Computed values

| compound | space group | case | theory | remark | result | lab value |
|---|---|---|---|---|---|---|
| reaction [Si(OH)3–OB(OH)3]⁻(aq) + HF2⁻(aq) (Si–O cleavage, borosilicate glass cluster model) | - | explicit solvation by 3 further H2O, 1 mol dm⁻³ etchant, associative mechanism as an alternative to the lowest route found | PBE0-D3(BJ)/SMD//B3LYP-D4 | this method missed its lab check; continuum solvation is poor at so high a charge | Gibbs free energy barrier at 25 °C (largest rise from the reactants or any preceding minimum) 66.1 kJ/mol | - |
| α-cristobalite SiO2(101) surface with 4.9 single silanol groups per nm² | - | F atom (in ClF2; bonded to Cl; F-Cl 1.64 Å) of reacted ClF3 (split into ClF2HO (with OH from the slab, with no bond to the surface) and F (on Si)), areal coverage of 0.61 per square nanometer | HSE06 ΔSCF on r2SCAN+rVV10 geometries | its lab check passed, but had no case like this; other products may be lower; less sure, as electrons probably drifted into a level that the hole pulls down | F 1s binding energy (referenced to the vacuum level of the adsorbate-free surface, calibrated to one measured line) 692.51 eV | - |
| Ag at the Σ11 (113)[1-10] symmetric tilt grain boundary in fcc Rh | - | substituting on the most open Rh site, one solute atom per 0.84 nm² | r²SCAN | this method missed its lab check | E_seg vs. substitutional solute in bulk Rh (E_seg < 0: segregation favored) -0.37 eV | - |
| amorphous In-Ga-Zn-O (In:Ga:Zn = 1:1:2) | - | Ga atom (bonded to 4 O; 3.51 Å from the defect) at interstitial H (charge -1; as H on metal; nearest metals Zn at 1.7 Å, Zn at 1.9 Å, In at 2.2 Å, Zn at 2.7 Å and Ga at 3.5 Å) | r²SCAN | such values missed their lab check; a learned potential made the glass; usually not the lowest form at this charge | C_Q(⁷¹Ga) 16.3 MHz; quadrupole asymmetry parameter η 0.28 | - |
| P21/c monoclinic phase of HfO2 with Sn dopants occupying 25% of cation sites | - | cell and ions relaxed to zero stress, single Hf24Sn8O64 SQS cell | r2SCAN+rVV10 | - | orientationally averaged static dielectric constant, clamped cell 18.3; smallest eigenvalue of the static ε_r tensor at zero strain change 14.1; middle principal static relative permittivity at fixed strain 18.2; highest principal static relative permittivity at constant strain 22.7 | - |
| a 4-atom Al cluster on a free monolayer of MoS2, with one top S in 16 missing | - | unreacted with the surface | RPA@PBEsol//r2SCAN+rVV10 | the flat form isn't level; not checked against measurements; its convergence wasn't tested | energy of the heaped or upright form less the flat-lying form -0.33 eV | - |
| Hf(HI)NI2 adsorbed on the Hf/N-terminated HfN(100) surface | - | - | rev-vdW-DF2 | this method missed its lab check | energy of formation from Hf(s), HI(g), NH3(g) and H2(g) -6.00 eV | - |
| alpha-GeTe | R3m | Ru incorporated on the Ge sublattice (Ru_Ge) | HSE06 | spin-orbit coupling matters here, and is left out; less sure for a partly filled d or f shell; a charge may not be stable; this method missed its lab check | transition level (3-/4-) above E_v 0.67 eV; transition level (3-/4-) below E_c 0.06 eV | - |
| otherwise H-terminated Si(110) | - | reaction SiH2CH3* + H* → SiH2* + CH4(g) (elimination from an adsorbed fragment; the group's CH3 leaves with the other site's H) at two bonded surface atoms (Ge-SiH2CH3 and Ge-H), 1.25 nm² supercell | r2SCAN+rVV10 | its k-points omit Γ, so the gap may be too wide; the path's product lies well above the lowest | slab HOMO energy vs. vacuum after reaction (any gas-phase product removed) -4.91 eV; lowest unoccupied eigenvalue of the final-state slab (E_vac = 0, any gas-phase product removed) -3.97 eV | - |
| bromine–cesium neutral-atom pair in isolation | - | lowest potential curve found, separated-atom asymptote set to zero | scalar-relativistic Hartree-Fock | not checked against measurements | pair interaction energy at an interatomic distance of 1.3 Å 86.07 eV; pair interaction energy at an interatomic distance of 1.4 Å 61.16 eV; pair interaction energy at an interatomic distance of 1.5 Å 43.67 eV; pair interaction energy at an interatomic distance of 1.6 Å 31.32 eV; pair interaction energy at an interatomic distance of 1.8 Å 16.13 eV; pair interaction energy at an interatomic distance of 2 Å 7.428 eV | - |
| diamond cubic Si | Fd-3m | substitutional Cu dopant (Cu_Si), M_tot = 0 μ_B at q = -1, M_tot = 1 μ_B at q = -2 | DD-r2SCAN | the spin is unsure | double acceptor level (-/2-) above E_v 0.93 eV; double acceptor level (-/2-) below E_c 0.22 eV | Si (Fd-3m): defect level below the conduction band = 0.16 eV (for Cu, double acceptor, substitutional), defect level below the conduction band = 0.167 eV (for Cu, substitutional, double acceptor, -/2- transition, thermal activation energy, DLTS) |
| Zr3Al | Pm-3m | native Zr interstitial (Zr_i) | r²SCAN | this method missed its lab check on diffusion in compounds; its lowest form is Zr on Al's site plus Al interstitial | activation energy for migration 0.70 eV; E_a of diffusion including the defect formation energy, stoichiometric compound at 300 °C 4.93 eV; migration barrier relative to the lowest metastable state along the path 0.64 eV | - |